DFT results

r2SCAN+U shifted to the HSE06 gap run on Eu₂NiMnO₆ in P2₁/c finished: refractive index at long wavelengths = 2.52, electronic permittivity = 6.33, refractive index at 589 nm = 2.97, birefringence at long wavelengths = 0.084, birefringence at 589 nm = 0.193, onset of direct absorption at 1 per μm = 2.28 eV
r2SCAN+U shifted to the HSE06 gap run on Ba2CoRuO6 in Cm finished: refractive index at long wavelengths = 2.53, electronic permittivity = 6.40, refractive index at 589 nm = 2.98, birefringence at long wavelengths = 0.143, birefringence at 589 nm = 0.439, onset of direct absorption at 1 per μm = 1.81 eV
r2SCAN+rVV10 shifted to the HSE06 gap run on CsSn₃Br₇ in C2/m finished: refractive index at long wavelengths = 2.36, electronic permittivity = 5.58, refractive index at 589 nm = 2.58, birefringence at long wavelengths = 0.197, birefringence at 589 nm = 0.333, onset of direct absorption at 1 per μm = 2.69 eV
r2SCAN shifted to the HSE06 gap run on Rb₂RhTe₃O₁₂ in R3̄m finished: refractive index at long wavelengths = 2.10, electronic permittivity = 4.43, refractive index at 589 nm = 1.77, birefringence at long wavelengths = 0.205, birefringence at 589 nm = 1.179, onset of direct absorption at 1 per μm = 1.83 eV
r2SCAN shifted to the HSE06 gap run on LiNb₃Rh₄Bi₄ in I4̄2m finished: refractive index at long wavelengths = 4.36, electronic permittivity = 19.0, refractive index at 589 nm = 6.53, birefringence at long wavelengths = 0.020, birefringence at 589 nm = 0.411, onset of direct absorption at 1 per μm = 1.54 eV
r2SCAN+rVV10 shifted to the HSE06 gap run on B2H6 in P21/c finished: refractive index at long wavelengths = 1.52, electronic permittivity = 2.32, refractive index at 589 nm = 1.54, birefringence at long wavelengths = 0.078, birefringence at 589 nm = 0.082, Abbe number = 55
r2SCAN shifted to the HSE06 gap run on K₂NaNbOF₅ in I4mm finished: refractive index at long wavelengths = 1.51, electronic permittivity = 2.28, refractive index at 589 nm = 1.52, birefringence at long wavelengths = 0.110, birefringence at 589 nm = 0.117, Abbe number = 63
r2SCAN+U shifted to the HSE06 gap run on Mn₃O₂(BO₃) in Pbam finished: refractive index at long wavelengths = 2.28, electronic permittivity = 5.20, refractive index at 589 nm = 3.22, birefringence at long wavelengths = 0.413, birefringence at 589 nm = 1.548, onset of direct absorption at 1 per μm = 1.89 eV
r2SCAN+rVV10 shifted to the HSE06 gap run on Pb₂ScInBr₈ in P2/m finished: refractive index at long wavelengths = 2.16, electronic permittivity = 4.69, refractive index at 589 nm = 2.33, birefringence at long wavelengths = 0.104, birefringence at 589 nm = 0.208, onset of direct absorption at 1 per μm = 2.49 eV
r2SCAN+rVV10 shifted to the HSE06 gap run on Na₂Sc₂NpSe₆ in C2/m finished: refractive index at long wavelengths = 2.47, electronic permittivity = 6.12, refractive index at 589 nm = 2.70, birefringence at long wavelengths = 0.268, birefringence at 589 nm = 0.401, onset of direct absorption at 1 per μm = 2.48 eV
r2SCAN shifted to the HSE06 gap run on Bi2Pd(SeO3)4 in P21/c finished: refractive index at long wavelengths = 1.99, electronic permittivity = 3.98, refractive index at 589 nm = 2.04, birefringence at long wavelengths = 0.078, birefringence at 589 nm = 0.087, Abbe number = 29
r2SCAN shifted to the HSE06 gap run on Y₄(Te₄O₁₀)(SO₄)₄ in P1̄ finished: refractive index at long wavelengths = 1.77, electronic permittivity = 3.12, refractive index at 589 nm = 1.79, birefringence at long wavelengths = 0.089, birefringence at 589 nm = 0.101, Abbe number = 40
r2SCAN+U shifted to the HSE06 gap run on SrCaNi(PO₄)₂ in P1̄ finished: refractive index at long wavelengths = 1.68, electronic permittivity = 2.82, refractive index at 589 nm = 1.70, birefringence at long wavelengths = 0.029, birefringence at 589 nm = 0.032, Abbe number = 64
r2SCAN shifted to the HSE06 gap run on LiLaOSe in P4/nmm finished: refractive index at long wavelengths = 2.24, electronic permittivity = 5.03, refractive index at 589 nm = 2.34, birefringence at long wavelengths = 0.062, birefringence at 589 nm = 0.070, Abbe number = 19
r2SCAN shifted to the HSE06 gap run on GdYCu₂O₂Te₂ in P4mm finished: refractive index at long wavelengths = 2.80, electronic permittivity = 7.84, refractive index at 589 nm = 3.09, birefringence at long wavelengths = 0.032, birefringence at 589 nm = 0.077, onset of direct absorption at 1 per μm = 2.36 eV
r2SCAN shifted to the HSE06 gap run on Ge₃O₄ in P4₂/mbc finished: refractive index at long wavelengths = 2.14, electronic permittivity = 4.58, refractive index at 589 nm = 2.23, birefringence at long wavelengths = 0.053, birefringence at 589 nm = 0.065, Abbe number = 17